Computed values

In5AlAs3Bi3 in #156, under uniaxial strain of -3% in the [11-20] direction, other dimensions fixed by r2SCAN (remark: without LO-TO splitting) → maximum zone-center phonon frequency (no LO-TO splitting) 350 1/cm
Hf3S5Se in #8 by r²SCAN+D3(BJ) → lowest zone-centre optic mode frequency (negative when imaginary) 53.16 1/cm
Ir2SiGe3 in Pm by r2SCAN → cell volume per atom 17 Å³ per atom
Pt4Ir5CoGd2 in #71 by HSE06 (remark: doubtful: the cell isn't fully relaxed) → computed bandgap energy 0.0 eV